UW4C4 (I4/m); DFT-r2SCAN; ρ: 15.32 g/cm³; energy above the convex hull of competing phases: 83 meV per atom; cohesion energy: 7.70 eV/atom; density of states at the Fermi level: 0.49 per eV per atom
tetragonal LaMnSn2 (P4/nmm); DFT-r2SCAN; largest atomic magnetic moment: 4.10 μB; spontaneous magnetization: 0.00 T; magnitude of the spin polarisation of the Fermi-level density of states: 0.0 %; ferromagnetic stabilization energy relative to the lowest competing magnetic order: -111 meV per magnetic atom